DFT results

r2SCAN with HSE06 band edges gives interstitial H in moganite (SiO2) in C2/c (in the growth that favours it most) an E_form (E_F at midgap) of 1.82 eV.